compound; system; theory; remark; pseudocubic short-axis length [angstrom]; intermediate pseudocubic lattice parameter [angstrom]; longest pseudocubic lattice parameter [angstrom]
vacancy-compensated Mg-doped Hf0.5Zr0.5O2 in the antipolar Pbca structure, 3.12% Mg on cation sites, 1.56% V_O on O sites; on a (111) polar-phase template at +2% epitaxial strain, in its own energetically favored orientation, one Zr16Hf15MgO63 quasirandom configuration; DFT (PBEsol); not checked against measurements; 5.063; 5.102; 5.281
monoclinic P21/c Hf0.5Zr0.5O2 with 6.25% cation-site Ca doping and 3.12% of O sites vacant for charge compensation; on a (001) polar-phase template at +2% epitaxial strain, in its own energetically favored orientation, one Hf15Zr15Ca2O62 quasirandom configuration; DFT-LDA; not checked against measurements; 5.102; 5.110; 5.305
vacancy-compensated Sr-doped ZrO2 in the antipolar Pbca structure, 3.12% Sr on cation sites, 1.56% V_O on O sites; on a (111) polar-phase template at +1% epitaxial strain, in its own energetically favored orientation, one Zr31SrO63 quasirandom configuration; DFT-LDA; not checked against measurements; 5.028; 5.075; 5.244
silicon-doped Hf0.5Zr0.5O2, orthorhombic, space group Pbcn (No. 60), 18.8% cation-site doping; no applied stress, one SQS realization with cell contents Hf13Zr13Si6O64; DFT (PBEsol); not checked against measurements; 4.861; 5.045; 5.373
monoclinic P21/c ZrO2 with 6.25% cation-site Al doping and 1.56% of O sites vacant for charge compensation; no applied stress, one SQS realization with cell contents Zr30Al2O63; r2SCAN+rVV10; not checked against measurements; 5.136; 5.171; 5.315
polar o-Hf0.5Zr0.5O2 with 6.25% of the cations replaced by La and 1.56% of the O sites left vacant as compensation; on a (111) polar-phase template at 0% epitaxial strain, in its own energetically favored orientation, one Hf15Zr15La2O63 quasirandom configuration; r2SCAN meta-GGA; not checked against measurements; 5.081; 5.129; 5.294
tetragonal P42/nmc ZrO2 with Gd substituting 6.25% of the cation sites and charge-compensating vacancies on 1.56% of the O sites; on a (001) polar-phase template at -2% epitaxial strain, in its own energetically favored orientation, one Zr30Gd2O63 quasirandom configuration; r2SCAN meta-GGA; not checked against measurements; 4.997; 5.160; 5.186
antipolar orthorhombic (Pbca) HfO2 with Zr on 75% of the cation sites, with the dopants filling adjacent cation planes in turn, normal to the polar phase's c axis; stress-free, Zr24Hf8O64 cell; DFT-LDA; -; 4.977; 5.023; 5.202
tetragonal P42/nmc Hf0.5Zr0.5O2 with Yb substituting 6.25% of the cation sites and charge-compensating vacancies on 1.56% of the O sites; no applied stress, one SQS realization with cell contents Hf15Zr15Yb2O63; r2SCAN meta-GGA; not checked against measurements; 5.088; 5.094; 5.189
Si-substituted Hf0.5Zr0.5O2 (monoclinic, P21/c) with a Si cation fraction of 6.25%; on a (111) polar-phase template at +2% epitaxial strain, in its own energetically favored orientation, one Hf15Zr15Si2O64 quasirandom configuration; DFT-LDA; not checked against measurements; 4.903; 5.088; 5.223
tetragonal P42/nmc Hf0.5Zr0.5O2 with Zn substituting 9.38% of the cation sites and charge-compensating vacancies on 4.69% of the O sites; no applied stress, one SQS realization with cell contents Zr15Hf14Zn3O61; HSE06 hybrid DFT; "not checked against measurements; the tetragonal cell is distorted, and is tetragonal only on average"; 5.075; 5.117; 5.132
antipolar orthorhombic (Pbca) ZrO2 with Y on 12.5% of the cation sites and compensating vacancies on 3.12% of the O sites, with the dopants filling adjacent cation planes in turn, normal to the polar phase's a axis; relaxed lattice, Zr28Y4O62 simulation cell; DFT-LDA; -; 5.047; 5.075; 5.209
tetragonal (P42/nmc) Hf0.5Zr0.5O2 with Ti on 9.38% of the cation sites; stress-free, one quasi-random Zr15Hf14Ti3O64 cell; r2SCAN meta-GGA; not checked against measurements; 5.055; 5.085; 5.249
tetragonal P42/nmc HfO2 with In substituting 6.25% of the cation sites and charge-compensating vacancies on 1.56% of the O sites; on a (001) polar-phase template at -2% epitaxial strain, in its own energetically favored orientation, one Hf30In2O63 quasirandom configuration; DFT (PBEsol); "not checked against measurements; the tetragonal cell is distorted, and is tetragonal only on average"; 4.927; 5.126; 5.134
tetragonal (P42/nmc) Hf0.5Zr0.5O2 with Gd on 12.5% of the cation sites and Nb on 12.5% of the cation sites; stress-free, one quasi-random Hf12Zr12Gd4Nb4O64 cell; DFT (PBEsol); not checked against measurements; 5.100; 5.113; 5.182
monoclinic P21/c HfO2 with 6.25% cation-site Sm doping and 1.56% of O sites vacant for charge compensation; no applied stress, one SQS realization with cell contents Hf30Sm2O63; DFT-LDA; not checked against measurements; 5.095; 5.154; 5.252